DFT (LDA) run on Ruddlesden-Popper-type Sr3Zr2O7, (001) film at -2% biaxial strain, space group Cmc21 (remark: not checked against measurements) finished: calculated band gap Eg = 3.88 eV
DFT (r2SCAN) run on polar orthorhombic (Pca21) ZrO2 with Y on 6.25% of the cation sites and compensating vacancies on 1.56% of the O sites, film orientation (001), biaxial strain +1%, one Zr30Y2O63 SQS, switching path: uniform, via Pbcm, oxygen through the cation planes (remark: not checked against measurements) finished: barrier height for polarization switching = 151.9 meV per formula unit, energy of the switched state referenced to the as-built state, dopants staying on the same sites = 2.9 meV per formula unit, half the switched polarization along c = 69.3 μC/cm2
DFT (r2SCAN) run on germanium (Fd-3m), γ-line for a rigid shift of 1/2[1-10] on the (111) plane, shuffle set, 2% biaxial compressive strain in the slip plane (remark: not checked against measurements) finished: unstable SFE with both in-plane and out-of-plane relaxation = 1354 mJ/m², fractional slip displacement at the energy maximum, with lateral as well as normal relaxation = 0.5
HSE06-D3(BJ)//r2SCAN+rVV10 run on hydroxylated (-111) surface of monoclinic ZrO2, with 4.5 bridging OH groups per nm², reaction O-H* + MoOF4 → O-MoOF3* + HF, supercell area of 1.33 nm² (remark: not checked against measurements; other bonds change too) finished: overall reaction energy, separated reactants to separated products = -2.52 eV, by-product desorption energy = 0.82 eV